formula, symmetry, method, result
NbZr2CN2, #71, PET-OMat-S (machine-learned potential), Voigt–Reuss–Hill shear modulus 146.8 GPa; isotropic Young's modulus in the Voigt–Reuss–Hill (VRH) scheme 368.0 GPa
Ni2GeO4F2, Pnma, DFT (PBEsol), magnetic moment 0.22 μB per atom
B5N2P3, #44, HSE06@PBE, computed E_g 1.41 eV
B2NP, #156, PET-OMat-S (machine-learned potential), single-crystal elastic constant C44 163.5 GPa